First-principles data

## *HCOOH → *HCOO + *H on Ru(10-15) predosed with oxygen to 8.9 atoms nm⁻², cell cross-section 1.35 nm^2
harmonic transition-state theory on rev-vdW-DF2 results
remark: this method missed its lab check on clean surfaces' barriers; the layer rearranges into a higher form than its reference, and a lower one may exist; the search may have missed a lower arrangement of the layer; any barrier to entering the layer is left out
log10 of the probability of reaction per impinging gas molecule at 300 °C, provided the layer does not block it: -2.1